Computed values

| Formula | Space group | Method | SiGe$_3$–Sn$_3$Si mixing energy (P-4m2 endmembers as reference) [meV/atom] |
|---|---|---|---|
| SnSiGe2 | I212121 | PBEsol | 19.89 |